Simulation summary

When tetragonal Cd<sub>2</sub>SiS<sub>4</sub> (space group I-4) (carriers: both) is calculated with PBEsol, with HSE06's band energies, the p-type Seebeck coefficient magnitude predicted by that model for 10¹⁸ carriers/cm³ is 560 μV K⁻¹, the m*<sub>DOS</sub>,h (HSE06 bands) is 2.27 mₑ and the ambipolar electron-hole mobility is 24.3 cm2/V·s.